First-principles data

| formula | space group | case | functional | result |
|---|---|---|---|---|
| Zr2SbS | #160 | 121Sb nuclear gamma resonance (NGR) spectrum | r2SCAN | isomer shift against InSb (Sb) 1.26 mm/s; quadrupole coupling (Sb) 1.95 mm/s; field gradient Vzz (Sb) -4.46 ×10²¹ V/m²; field gradient's asymmetry (Sb) 0.00 |
| Gd2RuGa6 | Fm-3m | - | r2SCAN | mean Bader charge (Gd) 1.48 e; mean Bader charge (Ru) -0.78 e; mean Bader charge (Ga) -0.36 e |
| K2LaAcO4 | P2/m | - | r2SCAN | mean Bader basin volume (K) 20.4 Å³; mean Bader basin volume (La) 19.7 Å³; mean Bader basin volume (Ac) 22.6 Å³; mean Bader basin volume (O) 18.0 Å³ |
| Mg3Ir5Si2 | #127 | - | r2SCAN | interband ε2 (0.5 eV) 98; interband ε2 (0.75 eV) 62; interband ε2 (1 eV) 29; interband ε2 (1.25 eV) 16; interband ε2 (1.5 eV) 15; interband ε2 (2 eV) 13 |
| VRuIr2 | #123 | 99Ru nuclear gamma resonance (NGR) spectrum | r2SCAN | isomer shift against Ru metal (Ru) -0.06 mm/s; quadrupole coupling (Ru) -0.03 mm/s; field gradient Vzz (Ru) -0.35 ×10²¹ V/m²; field gradient's asymmetry (Ru) 0.00 |
| Hf3Ti2Bi4 | #12 | - | r2SCAN | states at Fermi level with spin-orbit coupling 0.61 per eV per atom |
| RbPdPuS3 | #11 | - | r2SCAN+rVV10 | site moments (Pd) -0.15 μB; site moments (Pu) 4.19 μB |
| Ag4Au4Sb | I4/mmm | 121Sb Mössbauer spectrum | r2SCAN | isomer shift against InSb (Sb) -1.92 mm/s; quadrupole coupling (Sb) 5.89 mm/s; field gradient Vzz (Sb) -13.4 ×10²¹ V/m²; field gradient's asymmetry (Sb) 0.00 |